crystal & space group & theory & result \\
\hline
Pb₃Te₂At₂ & C2/m & r²SCAN+rVV10 & Bader partial charge averaged over Pb sites 0.79 e; Bader partial charge averaged over Te sites -0.73 e; Bader partial charge averaged over At sites -0.45 e \\
NpCuBaSe₄ & P2₁/m & r²SCAN+rVV10 & Bader partial charge averaged over Ba sites 1.44 e; Bader partial charge averaged over Cu sites 0.35 e; Bader partial charge averaged over Np sites 1.86 e; Bader partial charge averaged over Se sites -0.91 e \\
Pd₂BaGe₂ & Cmcm & r²SCAN & Bader partial charge averaged over Ba sites 1.35 e; Bader partial charge averaged over Pd sites -0.58 e; Bader partial charge averaged over Ge sites -0.09 e \\
Zn₅Au₄Sc₂ & Fmmm & r²SCAN & Bader partial charge averaged over Sc sites 1.66 e; Bader partial charge averaged over Au sites -1.01 e; Bader partial charge averaged over Zn sites 0.15 e \\
Pt₉Mn₂Mo & P4/mmm & r²SCAN & Bader partial charge averaged over Mo sites 1.29 e; Bader partial charge averaged over Mn sites 1.11 e; Bader partial charge averaged over Pt sites -0.39 e \\
ZnAu₅Cu₂ & I4/mmm & r²SCAN & Bader partial charge averaged over Cu sites 0.36 e; Bader partial charge averaged over Au sites -0.26 e; Bader partial charge averaged over Zn sites 0.57 e \\
PdSr₂Ba₃ & Immm & r²SCAN & Bader partial charge averaged over Ba sites 0.78 e; Bader partial charge averaged over Sr sites -0.32 e; Bader partial charge averaged over Pd sites -1.71 e \\
Al₉Rh₃Sc₂ & C2/c & r²SCAN & Bader partial charge averaged over Sc sites 1.48 e; Bader partial charge averaged over Rh sites -4.57 e; Bader partial charge averaged over Al sites 1.19 e \\
Na₂Rb₂SeS & P4mm & r²SCAN+rVV10 & Bader partial charge averaged over Rb sites 0.77 e; Bader partial charge averaged over Na sites 0.82 e; Bader partial charge averaged over Se sites -1.57 e; Bader partial charge averaged over S sites -1.60 e \\
Ca2AlNbO6 & C2/m & r²SCAN & Bader partial charge averaged over Ca sites 1.61 e; Bader partial charge averaged over Al sites 2.60 e; Bader partial charge averaged over Nb sites 2.85 e; Bader partial charge averaged over O sites -1.44 e \\
strontium metaborate (SrB₂O₄) & Cc & r²SCAN & Bader partial charge averaged over Sr sites 1.68 e; Bader partial charge averaged over B sites 2.41 e; Bader partial charge averaged over O sites -1.63 e \\
Na2Co3Cl8 & R-3m & r²SCAN+U & Bader partial charge averaged over Na sites 0.89 e; Bader partial charge averaged over Co sites 1.28 e; Bader partial charge averaged over Cl sites -0.70 e \\
Ga₉Ir₂Sr₃ & Immm & r²SCAN & Bader partial charge averaged over Sr sites 1.35 e; Bader partial charge averaged over Ir sites -1.35 e; Bader partial charge averaged over Ga sites -0.15 e \\
FeMoP & Pnma & r²SCAN & Bader partial charge averaged over Mo sites 0.84 e; Bader partial charge averaged over Fe sites 0.09 e; Bader partial charge averaged over P sites -0.93 e \\
ZnPd₁₂Ti₃ & P4/mmm & r²SCAN & Bader partial charge averaged over Ti sites 1.59 e; Bader partial charge averaged over Pd sites -0.44 e; Bader partial charge averaged over Zn sites 0.52 e \\
Rh₄WLi₃ & I4/mmm & r²SCAN & Bader partial charge averaged over Li sites 0.83 e; Bader partial charge averaged over W sites 0.95 e; Bader partial charge averaged over Rh sites -0.86 e \\
SnRh₃Sr₃ & Cmcm & r²SCAN & Bader partial charge averaged over Sr sites 1.28 e; Bader partial charge averaged over Rh sites -1.21 e; Bader partial charge averaged over Sn sites -0.21 e \\
Ruddlesden-Popper Cr₂Sr₃O₇ & - & r²SCAN+U & Bader partial charge averaged over Sr sites 1.60 e; Bader partial charge averaged over Cr sites 2.07 e; Bader partial charge averaged over O sites -1.28 e \\
Rb3NaS2 & Ibam & r²SCAN+rVV10 & Bader partial charge averaged over Rb sites 0.77 e; Bader partial charge averaged over Na sites 0.82 e; Bader partial charge averaged over S sites -1.56 e \\
Mn₃Zn₂O₈ & Pmn2₁ & r²SCAN+U & Bader partial charge averaged over Zn sites 1.41 e; Bader partial charge averaged over Mn sites 2.00 e; Bader partial charge averaged over O sites -1.10 e \\
RbAsIF3 & P-1 & r²SCAN & Bader partial charge averaged over Rb sites 0.91 e; Bader partial charge averaged over As sites 1.90 e; Bader partial charge averaged over I sites -0.63 e; Bader partial charge averaged over F sites -0.73 e \\
Ba3Sr(C2O4)4 & P1 & r²SCAN & Bader partial charge averaged over Ba sites 1.71 e; Bader partial charge averaged over Sr sites 1.72 e; Bader partial charge averaged over C sites 1.75 e; Bader partial charge averaged over O sites -1.30 e \\
AuTlCl₂ & R-3m & r²SCAN+rVV10 & Bader partial charge averaged over Tl sites 0.73 e; Bader partial charge averaged over Au sites 0.35 e; Bader partial charge averaged over Cl sites -0.54 e \\
KN₂H₆I & C2/c & r²SCAN+rVV10 & Bader partial charge averaged over K sites 0.84 e; Bader partial charge averaged over N sites -1.18 e; Bader partial charge averaged over H sites 0.38 e; Bader partial charge averaged over I sites -0.76 e \\